Compound & Space group & Case & Functional & Remark & Result \\
\hline
CaIrAl4Si2 & P4/mmm & - & r2SCAN & - & DOS near E$_F$ (about ±0.2 eV) 0.184 states/eV per atom \\
frohbergite (iron ditelluride) & - & at 3 GPa & LDA & - & DOS near E$_F$ (about ±0.2 eV) 0.115 states/eV per atom \\
Ti$_3$Se$_4$Te$_2$ & P3m1 & - & optPBE-vdW & - & DOS near E$_F$ (about ±0.2 eV) 0.412 states/eV per atom \\
YCo$_2$SiSb & I4mm & - & r²SCAN+SOC & - & DOS near E$_F$ (about ±0.2 eV) 0.483 states/eV per atom; maximum spin magnetic moment on a single atom 0.816 μ_B; maximum absolute local orbital moment 0.033 μ_B \\
AgAlGe & F$\bar{4}$3m & - & PBEsol & - & DOS near E$_F$ (about ±0.2 eV) 0.234 states/eV per atom; average Fermi velocity 8.348 10⁵ m/s; C$_{11}$ 82.86 GPa; C$_{12}$ 75.50 GPa; C$_{44}$ -2.24 GPa \\
CaCo2SiSb & I4mm & -2.4% biaxial strain in the (001) plane & rMS-RPBEl & - & DOS near E$_F$ (about ±0.2 eV) 0.367 states/eV per atom \\
Ca$_2$Rh$_3$As & R$\bar{3}$m & -1% biaxial strain in the (0001) plane & HSE12s & - & DOS near E$_F$ (about ±0.2 eV) 0.361 states/eV per atom; energy difference ΔE with respect to the unstrained lattice 2.179 meV atom⁻¹; direction-averaged in-plane stress σ$_{ip}$ (positive for tension) -2.236 GPa \\
2H-tantalum(IV) selenide & P6$_3$/mmc & +1.6% uniaxial strain along [1-100] & HSE06+D3(BJ) & - & DOS near E$_F$ (about ±0.2 eV) 0.639 states/eV per atom; energy difference ΔE with respect to the unstrained lattice 2.552 meV atom⁻¹; σ (uniaxial, tension positive) 2.554 GPa \\
Sr$_2$AgGa$_3$ & P$\bar{6}$m2 & - & r2SCAN & - & DOS near E$_F$ (about ±0.2 eV) 0.708 states/eV per atom; unscreened plasma energy averaged over polarisation directions 4.537 eV; in-plane Drude plasma frequency 4.729 eV; c-axis Drude plasma frequency 4.125 eV; ρ$_{0λ}$ averaged over transport directions 13.04 10⁻¹⁶ Ω m²; ρλ perpendicular to the c-axis 12.85 10⁻¹⁶ Ω m² \\
CaPdCu$_4$ & F$\bar{4}$3m & on the lattice of CaPdAg4 & HISS & - & DOS near E$_F$ (about ±0.2 eV) 0.288 states/eV per atom \\
Sc$_2$HfGa$_5$ & I4mm & - & PBEsol & - & DOS near E$_F$ (about ±0.2 eV) 0.486 states/eV per atom; arithmetic mean of the Voigt and Reuss shear moduli 38.07 GPa; E$_{VRH}$ 101.0 GPa; C$_{11}$ 138.4 GPa; C$_{12}$ 79.97 GPa; C$_{13}$ 66.52 GPa \\
Ir2In2B & Immm & - & OFR2 & - & DOS near E$_F$ (about ±0.2 eV) 0.311 states/eV per atom \\
Ti$_4$WCu$_3$ & P4/mmm & - & HSE06 & - & DOS near E$_F$ (about ±0.2 eV) 0.573 states/eV per atom; spin polarisation in the vicinity of the Fermi level 4.76 %; maximum spin magnetic moment on a single atom 1.007 μ_B \\
Ge$_5$C & I$\bar{4}$m2 & - & HSE06 & - & DOS near E$_F$ (about ±0.2 eV) 0.021 states/eV per atom \\
TiCoPtGa & I$\bar{4}$m2 & at 2 GPa & TM & - & DOS near E$_F$ (about ±0.2 eV) 0.336 states/eV per atom; average Fermi velocity 2.375 10⁵ m/s \\
Ti3O4 & I4/mmm & - & HISS & - & DOS near E$_F$ (about ±0.2 eV) 0.220 states/eV per atom \\
V$_6$IrAl & Pm$\bar{3}$ & - & r²SCAN+SOC & - & DOS near E$_F$ (about ±0.2 eV) 0.859 states/eV per atom \\
In$_3$TeIS & P3m1 & - & rev-vdW-DF2 & - & DOS near E$_F$ (about ±0.2 eV) 0.235 states/eV per atom \\
Rb$_2$NaCdF$_6$ & Fm$\bar{3}$m & - & PBEsol & doubtful: the average over energy may be far from the value at the Fermi level itself, and can even change the other way & DOS near E$_F$ (about ±0.2 eV) 0.833 states/eV per atom \\
Nb$_5$In & P4/mmm & +2.4% biaxial strain in the (001) plane & TM & - & DOS near E$_F$ (about ±0.2 eV) 0.758 states/eV per atom; energy difference ΔE with respect to the unstrained lattice 15.70 meV atom⁻¹; direction-averaged in-plane stress σ$_{ip}$ (positive for tension) 6.154 GPa \\
Mg$_4$IrPtIn$_2$ & P$\bar{6}$m2 & - & r2SCAN & - & DOS near E$_F$ (about ±0.2 eV) 0.497 states/eV per atom \\
V2O & P-3m1 & on the lattice of Ti2O & PBEsol & - & DOS near E$_F$ (about ±0.2 eV) 1.287 states/eV per atom; average Fermi velocity 2.913 10⁵ m/s \\
Ba$_2$Sr$_3$Pd & Immm & - & r²SCAN+SOC & - & DOS near E$_F$ (about ±0.2 eV) 0.898 states/eV per atom \\
ZrMoZn$_4$ & F$\bar{4}$3m & -0.5% biaxial strain in the (111) plane & LDA & - & DOS near E$_F$ (about ±0.2 eV) 0.465 states/eV per atom; energy difference ΔE with respect to the unstrained lattice 0.669 meV atom⁻¹; direction-averaged in-plane stress σ$_{ip}$ (positive for tension) -1.619 GPa \\